Calculated properties

crystal	space group	functional	result
Y6As2P3Se	C2/m	r²SCAN	volume 23.6 Å³ per atom
YMn6As4	P-6m2	r²SCAN	band centre from the Fermi level (filled shells, As 4p) -4.14 eV
YNbPd2Sn2	Pmn2_1	r²SCAN	field gradient Vzz (Y) 1.96 ×10²¹ V/m²; field gradient's asymmetry (Y) 0.88; field gradient Vzz (Nb) 2.53 ×10²¹ V/m²; field gradient's asymmetry (Nb) 0.94; quadrupole coupling size (Nb) 19.6 MHz; highest NQR line (Nb) 3.02 MHz
Li2NbOF5	C2	r²SCAN + SOC	r2SCAN gap with the coupling 5.25 eV
TiV12Al3	Pmmm	r²SCAN	field gradient Vzz (Ti) -0.67 ×10²¹ V/m²; field gradient's asymmetry (Ti) 0.08; quadrupole coupling size (Ti) 3.99 MHz; highest NQR line (Ti) 0.855 MHz
PuC10O2N2H10Cl4	P-1	r²SCAN+rVV10	elastic constant (C24) 9.2 GPa; elastic constant (C25) 4.4 GPa; elastic constant (C26) -0.4 GPa; elastic constant (C34) 3.8 GPa; elastic constant (C35) 5.2 GPa; elastic constant (C36) 1.6 GPa
BaSr2In2O6	I4/mmm	HSE	calculated band gap 2.11 eV
Sr2Ga3Ge	Pmm2	r²SCAN	elastic constant (C11) 134 GPa; elastic constant (C12) 12.8 GPa; elastic constant (C13) 30.0 GPa; elastic constant (C22) 88.0 GPa; elastic constant (C23) 12.4 GPa; elastic constant (C33) 139 GPa
CoC4O4·6H2O	P2_1/c	r²SCAN+U+rVV10	effective density of valence states at 300 K 9.6e+20 per cm³; distance to the next valence band of its spin 0.00 eV; distance to the valence top of the other spin 0.08 eV
Pb3(AsO4)Br3	R3m	r²SCAN+rVV10	electron mass (in the ab plane) 1.2 m_e; electron mass (along c) 1.8 m_e
C6H12CaO12Zn	C2/c	r²SCAN+rVV10	hole density of states mass 13 m_e; effective density of valence states at 300 K 1.2e+21 per cm³; distance to the next valence band 0.00 eV
Mg2NbPd3	P4/mmm	r²SCAN	unscreened plasma energy of free electrons 5.26 eV; lowest plasmon 10.09 eV; plasmonic quality −ε1/ε2 at 633 nm 0.65; sunlight absorbed by an opaque piece 34 %; daylight through a 10 nm film 30 %; width of hyperbolic range 0.00 eV
Mg4Pd3Ag	R-3m	r²SCAN	interband ε2 (0.5 eV) 37; interband ε2 (0.75 eV) 9.6; interband ε2 (1 eV) 4.1; interband ε2 (1.25 eV) 2.5; interband ε2 (1.5 eV) 1.9; interband ε2 (2 eV) 3.3
Ta3WSeS7	R3m	r²SCAN+rVV10	net moment 0.16 μB per atom
In2Zr2TiS6	C2/m	r²SCAN	net moment 0.00 μB per atom
Sr2TaN3	C2/c	r²SCAN + SOC	valence spin splitting 0.00 meV; valence spin splitting coefficient α 0.00 eV Å; conduction spin splitting 0.00 meV; conduction spin splitting coefficient α 0.00 eV Å